| compound | symmetry | case | theory | result | measured |
|---|---|---|---|---|---|
| tetragonal CuTiH | P4/nmm | - | r2SCAN meta-GGA | density 6.11 g/cm³; energy above competing phases 41 meV/atom; cohesive energy 3.93 eV/atom; states at Fermi level 0.41 per eV per atom | - |
| orthorhombic In2Hg3Te5Br2 | Imm2 | - | r2SCAN+rVV10 | density 6.32 g/cm³; energy above competing phases 32 meV/atom; cohesive energy 2.32 eV/atom | - |
| hexagonal PtLuP | P-6m2 | - | r2SCAN meta-GGA | density 12.22 g/cm³; energy above competing phases -23 meV/atom; cohesive energy 5.88 eV/atom; states at Fermi level 0.32 per eV per atom | - |
| Th3C2Te | P-3m1 | - | DFT (PBEsol) | density 10.54 g/cm³; states at Fermi level 0.38 per eV per atom | - |
| HfFe4P12 | Im-3 | - | r2SCAN meta-GGA | density 5.60 g/cm³; energy above competing phases 86 meV/atom; cohesive energy 4.29 eV/atom; states at Fermi level 0.05 per eV per atom | - |
| tetragonal Bi2Ir2NbSc | I-42d | - | r2SCAN+rVV10 | density 12.22 g/cm³; energy above competing phases 27 meV/atom; cohesive energy 5.79 eV/atom | - |
| orthorhombic Ca2Si | Pnma | - | r2SCAN meta-GGA | density 2.18 g/cm³; energy above competing phases -43 meV/atom; cohesive energy 3.49 eV/atom | density = 2.12 g/cm³ (X-ray) |
| Ti2PN | P63/mmc | - | r2SCAN meta-GGA | density 4.81 g/cm³; energy above competing phases 59 meV/atom; cohesive energy 5.96 eV/atom; states at Fermi level 0.21 per eV per atom | - |
| LuSF | R-3m | - | r2SCAN meta-GGA | density 6.82 g/cm³; energy above competing phases 15 meV/atom; cohesive energy 5.95 eV/atom | LuSF (hexagonal β, P63/mmc): density = 6.73 g/cm³ (X-ray density) |
| rhombohedral Tl4HgP2 | R-3m | - | r2SCAN meta-GGA | density 8.54 g/cm³; energy above competing phases 172 meV/atom; cohesive energy 2.08 eV/atom; states at Fermi level 0.08 per eV per atom | - |
| triclinic HfTe4Cl6 | P-1 | - | r2SCAN+D4 | density 4.35 g/cm³; energy above competing phases -1 meV/atom | - |
| monoclinic Zn3PIBr2 | Pm | - | r2SCAN+rVV10 | density 4.55 g/cm³; energy above competing phases 2 meV/atom; cohesive energy 2.54 eV/atom | - |
| orthorhombic ZnSr2As2 | Pmmn | - | r2SCAN+rVV10 | density 4.85 g/cm³; energy above competing phases 6 meV/atom; cohesive energy 3.49 eV/atom | - |
| trigonal Ag3KSe2 | P-3m1 | - | r2SCAN meta-GGA | density 4.84 g/cm³; energy above competing phases 32 meV/atom; cohesive energy 2.90 eV/atom | - |
| rhombohedral InRh3Tb2 | R-3m | - | r2SCAN meta-GGA | density 10.76 g/cm³; energy above competing phases 79 meV/atom; states at Fermi level 0.51 per eV per atom | - |
| rhombohedral Zn2OF2 | R3m | - | rev-vdW-DF2 | density 4.76 g/cm³; energy above competing phases 144 meV/atom | - |
| rhombohedral Rh4Ti3 | R-3 | - | r2SCAN meta-GGA | density 9.03 g/cm³; cohesive energy 5.93 eV/atom; states at Fermi level 0.713 per eV per atom | - |
| monoclinic mercury(II) cyanamide (HgCN2) | P21/c | - | r2SCAN+D4 | density 6.53 g/cm³; energy above competing phases 434 meV/atom | - |
| InSI | Pmmn | - | r2SCAN+rVV10 | density 4.92 g/cm³; energy above competing phases 11 meV/atom; cohesive energy 3.08 eV/atom | InSI (tetragonal): density = 4.11 g/cm³ (experimental density, not X-ray) |
| tetragonal Cs2AlBO8H8 | P4/n | - | r2SCAN meta-GGA | density 3.07 g/cm³; energy above competing phases 15 meV/atom; cohesive energy 4.32 eV/atom | - |
| orthorhombic PbBaO2 | Fdd2 | - | r2SCAN meta-GGA | density 7.81 g/cm³; cohesive energy 4.63 eV/atom | - |
| orthorhombic TcTiAs2 | Pmc21 | - | r2SCAN meta-GGA | density 7.58 g/cm³; energy above competing phases 23 meV/atom; cohesive energy 4.83 eV/atom; states at Fermi level 0.58 per eV per atom | - |
| rhombohedral Rb2Ge2Si2O7 | R-3m | - | r2SCAN+rVV10 | density 3.84 g/cm³; energy above competing phases 26 meV/atom; cohesive energy 5.40 eV/atom | - |
| monoclinic GaOs2P | P21 | NM calculation | r2SCAN meta-GGA | density 14.11 g/cm³; cohesive energy 5.75 eV/atom | - |